DFT results

| Compound | Space group | Theory | Result |
|---|---|---|---|
| C6CaCl6Sc7Ta2 | C2/m, no. 12 | r2SCAN | ρ 4.65 g/cm^3; E_compound − E_competing phases -14 meV/atom; atomisation energy per atom 6.08 eV per atom; N(EF) 0.16 per eV per atom |
| Al2AsIr3KPdRhSbZr2 | P3m1, no. 156 | r2SCAN | ρ 9.07 g/cm^3; atomisation energy per atom 5.54 eV per atom; N(EF) 0.175 per eV per atom |